Computed values

1T-ZrSe2 (No. 164) by r²SCAN+D4 => electron band mass 0.57 m₀
Hg2P2Se6 (No. 2) by r2SCAN => electron band mass 0.27 m₀
Rb9Tl7V8O28 (No. 156) by r2SCAN => electron band mass 2.55 m₀
PtRhSBr5 (No. 2) by r²SCAN+rVV10 => electron band mass 1.67 m₀